DFT results

According to r2SCAN meta-GGA, the point defect Moᵢ in wurtzite beryllium monoxide (remark: this charge state isn't settled) has a nearest-neighbour distance dNN of Mo (neighbour: Be), charge -2 of 1.91 angstrom.